First-principles data

DFT-r2SCAN gives the (100) surface of BaLaRh4 (space group F-43m) (ending in half a plane of La over 2 Rh) an outward displacement of the outermost La atoms relative to the slab centre of -0.63 angstrom.
r²SCAN+rVV10 with HSE06 band edges predicts that O_Se in AgInP2Se6 (space group P-31c) has a number of unpaired electrons (q = +1) of 1 and a number of unpaired electrons (q = 0) of 0.00.
DFT-r2SCAN gives Ca3Al2Si2(011) surface (space group Immm) (top layer Ca, then Si and, on the other side, top layer Ca, then Ca and Si) an averaged surface energy E_surf of 0.99 J m⁻² and a tensile surface stress averaged over both faces and all in-plane directions of 0.2 N/m.
r²SCAN with HSE06 band edges gives Sn_Ba in Ba2Sn3O8 (space group C2/m) (remark: further charges may be stable) a photoluminescence linewidth at room temperature for recombination of a conduction-band electron with the defect in charge state +2 of 0.67 eV.